Crystal, Space group, Case, Functional, Remark, Isotropic part of the ⁷⁵As hyperfine interaction [MHz], Axial hyperfine interaction parameter b for ⁷⁵As (where A∥ = a + 2b) [MHz]
zinc-blende GaAs, No. 216, "Si on the As site paired with a Ga-on-As antisite, charge 0, spin 1/2, about C1 symmetry, nucleus: As with 4 Ga at 2.46 to 2.48 Å, 3.82 Å from the atom with the most spin", DD-PBE0 on HSE06 geometries, sensitive to the k-mesh; the isotropic part lacks core polarization, 21.5, 13.6